Computed values

MgTaRh2 (space group Fm-3m) by DFT (r2SCAN) => enthalpy of formation -0.6 eV/atom
Ni4AuAl3 (space group P4/mmm, No. 123) by MS-B86bl (remark: doubtful: it includes the strain energy of another functional's geometry) => enthalpy of formation -0.6 eV/atom
Hg2Zn3S3Te2 (space group R3m, No. 160) by DFT-PBEsol => enthalpy of formation -0.4 eV/atom
ReNi5Al (space group P4/mmm, No. 123) by rev-vdW-DF2 (remark: doubtful: it includes the strain energy of another functional's geometry) => enthalpy of formation 0.0 eV/atom